{"compound": "Ag2HgGeS4", "space_group": "I-42m", "method": "PET-OMAD-S (machine-learned potential)", "E_f [eV/atom]": -0.2}
{"compound": "Sc3ZnAl2", "space_group": "P4/mmm", "system": "-3% biaxial strain in the (110) plane", "method": "MACE-MPA-0 (machine-learned potential)", "wavenumber of the lowest-lying optical phonon at the Brillouin zone centre (negative if imaginary) [1/cm]": 115.1}
{"compound": "Y2NiZn", "space_group": "Amm2", "method": "r2SCAN", "E_f [eV/atom]": -0.4}
{"compound": "In3Al4P4As3", "space_group": "R3m", "system": "lattice parameters set to In3Al4P4Sb3 values", "method": "HSE06", "calculated minimum direct band gap [eV]": 0.898}
{"compound": "MgGa2SiN4", "space_group": "I-42m", "method": "r²SCAN+D3(BJ)-ATM", "low-frequency dielectric constant": 9}
{"compound": "ScSbO4", "space_group": "C2/m", "method": "r2SCAN", "remark": "without LO-TO splitting", "top zone-centre optical mode [1/cm]": 863}
{"compound": "Sc3CoIn2", "space_group": "P4/mmm", "system": "(110) biaxial strain, ε = -2.4%", "method": "PBEsol+SOC", "magnetization M [Bohr magnetons per atom]": 0.1}
{"compound": "BaMgTe2", "space_group": "R3m", "method": "PBEsol", "elastic Debye temperature θ_D [K]": 199.8}
{"compound": "Ag2NiCu", "space_group": "P4/mmm", "method": "r2SCAN", "ρ [g/cc]": 9.995, "average nearest-neighbor distance ⟨d_NN⟩ [angstrom]": 2.667, "cell parameter a [angstrom]": 2.783, "c-axis lattice parameter [angstrom]": 7.248, "average distance from the Ag site to its 14 nearest neighbors [angstrom]": 2.842}
{"compound": "Al3Y", "space_group": "Pm-3m", "system": "lattice parameters set to Mg3Y values", "method": "HSE12", "remark": "without LO-TO splitting", "top zone-centre optical mode [1/cm]": 176}
{"compound": "Ta2W4Mo", "space_group": "R-3m", "method": "HSE06", "calculated E_g [eV]": 0.0}
{"compound": "CuCdI3", "space_group": "C2/m", "method": "vdW-DF2", "m_e* [m_e]": 0.21}
{"compound": "Pt5Pd3", "space_group": "R-3m", "method": "r2SCAN", "ρ(300 K) [μΩ cm]": 12}
{"compound": "Cs2NaIrCl6", "space_group": "Fm-3m", "system": "ε_[110] = +1.6%, uniaxial", "method": "HSE06", "calculated minimum direct band gap [eV]": 3.063}
{"compound": "triniobium aluminide", "space_group": "P4/mmm", "method": "PBEsol", "electronic density of states near the Fermi level (within about 0.4 eV) [states/eV per atom]": 0.703, "max. Γ phonon freq. (computed cell) [1/cm]": 315.1}
{"compound": "strontium nitride fluoride", "space_group": "Fd-3m", "method": "r2SCAN", "mean high-frequency relative permittivity": 4.291, "polarization-averaged long-wavelength refractive index": 2.071, "birefringence (n_e − n_o)": 0.000}